formula	symmetry	system	method	remark	highest phonon wavenumber at q = 0 (without LO–TO splitting) [cm-1]
L12 ZnPt3	Pm-3m	-	rev-vdW-DF2	without LO-TO splitting	192
WSe2	-	freestanding sheet	r²SCAN	without LO-TO splitting	307
K2Se3	Cmc21	-	PBE+D3(BJ)	without LO-TO splitting	232
ordered Zr0.5Ti0.5Si	Pmm2	-	GGA-PBE	without LO-TO splitting	367
Pt3Th	Pm-3m	-	r²SCAN	without LO-TO splitting	139
Ga3PAs2	P3m1	-	PET-MAD-S 1.6 (machine-learned potential)	without LO-TO splitting	348
MgCaTe2	P3m1	-	GGA-PBEsol	without LO-TO splitting	244
LiNaSiH6	F-43m	-	GGA-PBE	without LO-TO splitting	1898